Simulation summary

WN (P63mc), started as wurtzite / DFT-PBEsol / density of states N(E) averaged over approximately EF ± 0.2 eV 0.672 states/eV per atom / mean Fermi velocity ⟨vF⟩ 4.031 10⁵ m/s / energy difference ΔE with respect to the P63mc phase 185.3 meV atom⁻¹
Pb₂CuO₃ (Immm) / LAK / density of states N(E) averaged over approximately EF ± 0.2 eV 0.130 states/eV per atom
HfWN₂ (P6̄m2) / DFT-PBE / density of states N(E) averaged over approximately EF ± 0.2 eV 0.290 states/eV per atom
MnCoPt₆ (R3̄m) / DFT-PBEsol / density of states N(E) averaged over approximately EF ± 0.2 eV 1.312 states/eV per atom / spin polarization near the Fermi level -27.80 % / largest local magnetic moment (spin contribution) 3.614 μ_B